1. a-Si3N4 with an areal density of 4.3 per nm² for NH2 and 4.3 per nm² for NH, bis(cyclopentadienyl)dimethylhafnium adsorbed on a full inhibitor layer of acetic acid (bound by AcOH + NH2* → C2H3O2* + NH3; 4.3 per nm²), A = 1.16 nm² per cell: transition-state theory on HSE06-D3(BJ)//r²SCAN+rVV10 (remark: not checked against measurements; one patch of a glass that a learned potential made; the slab has a lower form; with estimated vibrations) Arrhenius E_des for intact molecular desorption at 250 °C 0.79 eV, log10(k_des/s⁻¹) for molecular desorption at 150 °C 8.4, log10(k_des/s⁻¹) for molecular desorption at 250 °C 10.2, log10(k_des/s⁻¹) for molecular desorption at 350 °C 11.4
2. methylated amorphous SiO2 as a model for SiOCH, with 2.8 Si–CH3 nm⁻² and 1.4 OH nm⁻², tetrakis(dimethylamido)hafnium adsorbed on a full inhibitor layer of butylphosphonic acid (bound by BuPO3H2 + OH* → PC4H10O3* + H2O; 0.7 per nm²), A = 1.45 nm² per cell: transition-state theory on HSE06-D3(BJ)//r²SCAN+rVV10 (remark: not checked against measurements; one patch of a glass that a learned potential made; the slab may have a lower form; with estimated vibrations) Arrhenius E_des for intact molecular desorption at 250 °C 0.77 eV, log10(k_des/s⁻¹) for molecular desorption at 150 °C 9.9, log10(k_des/s⁻¹) for molecular desorption at 250 °C 11.7, log10(k_des/s⁻¹) for molecular desorption at 350 °C 12.9
3. bare W(110), MoCl5 adsorbed on a full inhibitor layer of butanoic acid (bound by nPrCOOH → C4H7O* + O* + ½ H2; 4.0 per nm²), 1.48 nm² cell: transition-state theory on rev-vdW-DF2//r²SCAN+rVV10 (remark: not checked against measurements; with estimated vibrations) Arrhenius E_des for intact molecular desorption at 400 °C 1.04 eV, log10(k_des/s⁻¹) for molecular desorption at 250 °C 8.7, log10(k_des/s⁻¹) for molecular desorption at 400 °C 10.9, log10(k_des/s⁻¹) for molecular desorption at 550 °C 12.3
4. amorphous Al2O3 with 7.2 OH per nm², tricarbonyl(cycloheptatriene)molybdenum adsorbed on a full inhibitor layer of butylphosphonic acid (bound by BuPO3H2 + OH* → PC4H10O3* + H2O; 5.4 per nm²), 1.11 nm² cell: transition-state theory on optB88-vdW//r²SCAN+rVV10 (remark: not checked against measurements; one patch of a glass that a learned potential made; the reference layer relaxed to a lower form; the slab has a lower form; with estimated vibrations) Arrhenius E_des for intact molecular desorption at 250 °C 0.84 eV, log10(k_des/s⁻¹) for molecular desorption at 150 °C 7.9, log10(k_des/s⁻¹) for molecular desorption at 250 °C 9.8, log10(k_des/s⁻¹) for molecular desorption at 350 °C 11.1
5. bare ruthenium(0001), tetrakis(dimethylamido)hafnium adsorbed on a full inhibitor layer of chlorotrimethylsilane (bound by SiMe3Cl → SiC3H8Cl* + ½ H2; 1.9 per nm²), less one molecule per cell,, A = 1.57 nm² per cell: transition-state theory on r²SCAN+rVV10 (remark: not checked against measurements; the inhibitors move aside, over an unknown barrier; the reference layer relaxed to a lower form; with estimated vibrations) Arrhenius E_des for intact molecular desorption at 250 °C 2.46 eV, log10(A_des / s⁻¹) for molecular desorption at 250 °C 23.6, log10(k_des/s⁻¹) for molecular desorption at 150 °C -5.8, log10(k_des/s⁻¹) for molecular desorption at 250 °C -0.2, log10(k_des/s⁻¹) for molecular desorption at 350 °C 3.6